DFT results

Compound & Space group & Case & Method & Remark & Result \\
\hline
Al1 N1 & P6$_{3}$mc, hexagonal & hexagonal wurtzite, tensile loading parallel to [2$\bar{1}$$\bar{1}$3], cell otherwise free to deform & r²SCAN & on a coarse k-mesh that may miss the band edges & band gap (at r2SCAN's highest stress) 2.86 eV \\
electron-impact ion-pair formation from gas-phase NiPr giving rearranged (CH$_{3}$)$_{2}$CN⁺ and H⁻ & - & parent molecule: isopropylnitrene & r²SCAN-D4//ωB97X-D3(BJ) & not checked against measurements & thermochemical threshold energy at 0 K 6.87 eV \\
one Ti dopant at a first-layer Rh lattice site of the Rh(100) slab & - & - & rev-vdW-DF2 & this method missed its lab check on pure metals & substitution energy (Ti taken from solid Ti, Rh returned to solid Rh) -2.09 eV; segregation energy (from the like site 3.7 Å deep, negative if this site is favored) 0.13 eV \\
N$_{2}$H$_{4}$* → 2 NH$_{2}$* on Ir(111) & - & - & RPBE//rev-vdW-DF2 & - & activation barrier from the adsorbed reactant 0.20 eV; energy of the transition state relative to the gas-phase reactant -0.54 eV \\
amorphous oxide with a metal composition of In:Ga:Zn = 4:1:1 & - & O atom (bonded to 3 In and 1 Zn; 2.72 Å from the defect) at interstitial H (charge +1; as a hydroxyl; nearest metals In at 2.7 Å, Ga at 2.7 Å, In at 2.7 Å, In at 2.8 Å and In at 2.9 Å) & HSE06 on r²SCAN geometries & such values missed their lab check; a learned potential made the glass & quadrupole coupling C_Q of ¹⁷O 1.23 MHz \\
gas-phase reaction Ga(NiPr2)3 → Ga(NiPr2)2 + NiPr2 & - & - & ωB97M(2)//PBE0-D3(BJ) & not checked against measurements & bond dissociation enthalpy at 298 K 295.0 kJ/mol \\
AlMe2Cl adsorbed on amorphous SiO2 with 2.1 OSiMe3 and 2.1 OH per nm² & - & molecularly adsorbed at 0.69 per nm² & RPA+rSE@PBEsol//r²SCAN+rVV10 & not checked against measurements; distant slab atoms move, so it may depend on the cell's size; one small patch, and a learned potential made the glass; counts from the monomer, though the vapour can be largely dimers; the surface is metastable, as it has a lower form & adsorption energy (negative if bound) -1.31 eV \\
bond scission in Mo(OH)N* to give MoN* and OH* on a β-Mo$_{2}$N(001) slab terminated by Mo and N atoms & - & - & optB88-vdW//rev-vdW-DF2 & the same calculation in rev-vdW-DF2 missed its lab check & activation barrier from the adsorbed reactant 1.29 eV \\
N on O's site in amorphous In-Ga oxide (In:Ga = 2:1) & - & at an O site originally bonded to Ga at 1.92 Å, Ga at 1.94 Å, In at 2.06 Å, Fermi level at the conduction band minimum, against ½N2 and ½O2 & HSE06 & a learned potential made the glass; not checked against measurements, and a related check on crystals missed; a single hole may be bound too weakly; one site in one model & formation energy (charge 0) 4.21 eV \\
hydrogenated amorphous silicon carbonitride (SiCN:H) with 21% H (modelled as Si46N32C26H28) & - & one CH4 molecule, at one cell's bottleneck, in a ring of 10 Si, 4 C and 6 N atoms, centred 1.18 Å from the nearest atom of the undisturbed glass, closest contact H to H 1.65 Å & rev-vdW-DF2 on r²SCAN+rVV10 geometries & not checked against measurements; the glass is a bond-switching model; for the intact gas, which may also react with the glass & barrier to permeation (highest point of the easiest path through the glass, relative to the free gas) 3.05 eV; barrier to diffusion (highest point of the easiest path through the glass, relative to the lowest site) 2.75 eV \\
zinc-blende Ge$_{0.5}$Si$_{0.5}$ & - & Ni at an interstitial site, modeled as ordered, uncharged defect & r²SCAN + T-matrix and Boltzmann transport & this method missed its lab check; the real, disordered material conducts heat much less well; rough, as an atom is too loosely held to be harmonic & lattice thermal conductivity at 300 K (1e17 defects/cm³) 127 W/(m K); lattice thermal conductivity at 300 K (1e18 defects/cm³) 122 W/(m K); lattice thermal conductivity at 300 K (1e19 defects/cm³) 101 W/(m K); lattice thermal conductivity at 300 K (1e20 defects/cm³) 54.4 W/(m K); lattice thermal conductivity at 300 K (1e21 defects/cm³) 21.5 W/(m K) \\
amorphous InGaZnO4 & - & O atom (neighbours Zn at 2.06 Å (which has 4 O), In at 2.11 Å (5 O), In at 2.15 Å (5 O), In at 2.24 Å (6 O); 2.32 Å from the defect) at an O vacancy (charge +2; the missing O was bonded to 2 In, 1 Ga and 1 Zn; nearest metals In at 2.3 Å, In at 2.3 Å, Zn at 2.5 Å, Ga at 2.9 Å and Ga at 3.2 Å), 1 eV broadening, energy scale calibrated to ZnO's measured peak & r²SCAN with half a core hole & such values missed their lab check; a learned potential made the glass & onset of the O K-edge absorption (where the cross-section reaches 0.25 Mb) 531.68 eV; centroid of the O K-edge absorption (over 528 to 548 eV) 538.25 eV; peak energy of the O K-edge absorption (1st of 3 peaks) 534.5 eV; peak energy of the O K-edge absorption (2nd of 3 peaks) 537.7 eV; peak energy of the O K-edge absorption (3rd of 3 peaks) 539.3 eV \\
acid dissociation equilibrium [Mn(NH$_{3}$)(H$_{2}$O)$_{5}$]³⁺ ⇌ [Mn(NH$_{3}$)(OH)(H$_{2}$O)$_{4}$]²⁺ + H⁺ in water & - & - & r²SCAN-D4/SMD//B3LYP-D4 with no outer waters and a literature proton hydration energy & the same calculation in ωB97M-V/SMD missed its lab check; the method's mean absolute error on like measurements is 4.0 log units & pKa at 25 °C -8.9 \\
(CH3)3CNH2 adsorbed on Si-terminated tetragonal MoSi2(112) & - & - & optB88-vdW//rev-vdW-DF2 & the same calculation in rev-vdW-DF2 missed its lab check on binding energies & harmonic free energy of adsorption at 10 Pa (200 °C) -0.07 eV; harmonic free energy of adsorption at 10 Pa (300 °C) 0.19 eV; harmonic free energy of adsorption at 10 Pa (400 °C) 0.45 eV \\
gaseous MoBr3⁺ & - & cation of: molybdenum tribromide & ωB97M-V//ωB97X-D3(BJ) & - & ground-state spin multiplicity 3 \\
isolated neutral Ar–W diatomic system & - & energies in the center-of-mass system, classical scattering by the repulsive branch of the lowest state identified & scalar-relativistic LDA & not checked against measurements & momentum-transfer cross section (at 100 eV) 4.22 Å²; momentum-transfer cross section (at 300 eV) 2.60 Å²; momentum-transfer cross section (at 1000 eV) 1.40 Å²; momentum-transfer cross section (at 3000 eV) 0.723 Å² \\
In1 Sb1 & - & W at an interstitial site & DD-RSH-CAM & this charge state isn't settled & distance from the W atom to its nearest neighbour, Sb (charge +2) 2.79 Å; distance from the W atom to its nearest neighbour, In (charge +1) 2.72 Å \\
gas-phase reaction TiCl4 + cyclo[CH2SiH2CH2SiH2] → Ti(CH2SiH2CH2SiH2Cl)Cl3 & - & second reactant: a molecular model of a carbosilane ring of two Si; surface modeled: a low-k organosilicate & ωB97M-V//ωB97X-D3(BJ) & not checked against measurements & reaction enthalpy at 298 K -51.3 kJ/mol; Gibbs energy of reaction at 100 °C and 1 bar 2.7 kJ/mol; Gibbs energy of reaction at 200 °C and 1 bar 18.4 kJ/mol; Gibbs energy of reaction at 300 °C and 1 bar 34.2 kJ/mol; Gibbs energy of reaction at 400 °C and 1 bar 49.9 kJ/mol \\
CHNCH* on Al/Ir-terminated IrAl(110) & - & - & rev-vdW-DF2 & - & shortest bond from adsorbate C to surface Ir 1.99 Å; C-H bond length within the adsorbate 1.10 Å; C-N bond length within the adsorbate 1.33 Å \\
alpha-SnO & P4/nmm & Ta on Sn's site & DD-RSH-CAM & an unsure finite-size correction; spin-orbit coupling matters here, and is left out; less sure for a partly filled d or f shell; a charge may not be stable; the host's gap may be too wide; this method missed its lab check & transition level above valence band (+2/+1) 0.18 eV; transition level below conduction band (+2/+1) 0.32 eV \\
bare W(110) & - & reaction Hf(NMe2)4 → C8H23HfN4* + H* (by C-H scission; Hf(NMe2)4 = tetrakis(dimethylamido)hafnium) at a full inhibitor layer of methanethiol (bound by MeSH → CH3S* + ½ H2; 8.1 per nm²), less one molecule per cell,, 1.48 nm² cell, gas at 10 Pa & transition-state theory on optB88-vdW//r²SCAN+rVV10 & not checked against measurements; a product has no bond to the surface, and might desorb; an unconfirmed saddle; the reference layer relaxed to a lower form; with estimated vibrations & log10 of the net rate per site in s⁻¹, ignoring competing reactions (150 °C) -28.3; log10 of the net rate per site in s⁻¹, ignoring competing reactions (250 °C) -24.2; log10 of the net rate per site in s⁻¹, ignoring competing reactions (350 °C) -21.4 \\
the reaction AlH2(acac)* → AlH2* + acac* on Mo(110) & - & acac: acetylacetonate & rev-vdW-DF2 & this method missed its lab check; DFT didn't follow the whole path & activation barrier from the adsorbed reactant 0.35 eV; energy of the transition state relative to the gas-phase reactant -3.18 eV \\
SrTiO$_{3}$ in the perovskite structure with 1 H_i and 1 Ti-site Al per 8 f.u. & - & lowest-energy configuration found, zero stress, space group P1, pseudocubic axes with a ≤ b ≤ c & LDA & the same calculation in r2SCAN+rVV10 missed its lab check; the cell is polar, so this may be a frozen ferroelectric's response; omits the quantum motion that keeps real SrTiO3 non-polar & soft-mode frequency along a 121 cm-1; soft-mode frequency along b 99 cm-1; soft-mode frequency along c 84 cm-1; soft-mode share of the ionic permittivity along a 0.15; soft-mode share of the ionic permittivity along b 0.23; soft-mode share of the ionic permittivity along c 0.61 \\
Au_6/ML-WS$_{2}$ (ML = monolayer) & - & no chemical reaction with the support & rev-vdW-DF2 & the same calculation in r2SCAN+rVV10 missed its lab check; the flat form isn't level & energy of the heaped or upright form less the flat-lying form -0.18 eV \\